According to MACE-MPA-0 (machine-learned potential), YLaAl2O6 (R3, no. 146) has a lowest optical phonon at the zone centre (negative if imaginary) of 123.8 cm⁻¹.

According to r2SCAN, CuInSn2O6 (Pmm2) has a calculated band gap of 0.00 eV.

According to LDA, Ag3Sb (Pmmn, no. 59) has a density of states within about 0.2 eV of the Fermi level of 0.237 states/eV per atom.

At the WC level, NaS (P63/mmc, no. 194) shows a density of states within about 0.2 eV of the Fermi level of 1.946 states/eV per atom, a mean Fermi velocity of 1.288 10⁵ m/s and an energy relative to the P-62m structure of 617.6 meV/atom.

At the GW (G0W0 from PBE) level, BaAlSiH (P3m1) (-1% biaxial strain in the (0001) plane) shows a calculated band gap of 1.19 eV.

At the optB88-vdW level, MoReS3Se (P3m1, no. 156) (under biaxial strain of +1.5% in the (0001) plane) shows a density of states within about 0.2 eV of the Fermi level of 0.484 states/eV per atom.

At the optB88-vdW level, PbZrCl6 (Pmma, no. 51) (remark: doubtful) shows a density of states within about 0.4 eV of the Fermi level of 0.335 states/eV per atom.

According to PBEsol, Si4C3Ge (P63mc) has a lattice constant a of 6.561 Å, a lattice constant c of 5.390 Å, a density of 3.653 g/cm³, a mean distance to the nearest neighbour of 1.970 Å, a shortest distance from Si to its first shell of neighbours of 1.919 Å and a longest distance from Si to its first shell of neighbours of 2.007 Å.